First-principles data

BaGaN (No. 12) by r2SCANh => computed energy band gap 0.0 eV
Ta$_4$Fe$_4$Si$_7$ (No. 139) by r2SCAN+rVV10 => shear modulus of elasticity 135 GPa, Young's modulus of elasticity 334 GPa
Co$_7$NiSi$_{16}$ (No. 225), O in an interstitial position (O$_{\mathrm{i}}$) by DFT-r2SCAN => binding energy (BE) of one additional O atom 1.06 eV, volume occupied by a single inserted O atom 10.7 Å³, change in total cell magnetisation on addition of one oxygen atom 0.00 μB
Ag$_6$GeO$_4$(SO$_4$) (No. 141) by DFT-HSE06 => computed minimum direct band gap 0.79 eV, computed E$_g$^SOC 0.78 eV
Sb2S3 (R-3m) by r2SCAN+D4 => formation energy -0.2 eV/atom [experimental value: Sb2S3 (amorphous): formation enthalpy -151 kJ/mol, or -0.313 eV/atom (298 K, orange form)]
AgV2O6 (P-1) by DFT-HSE06 (remark: the magnetic order is undecided) => magnetic moment per atom 0.1 μ_B/atom
Ba$_7$PbTa$_{32}$O$_{88}$ (No. 149) by DFT-HSE06 => computed E$_g$^SOC 4.15 eV
Sr$_3$Ru$_2$O$_9$ (No. 2) by DFT-r2SCAN => mean atomic volume 14 Å³/atom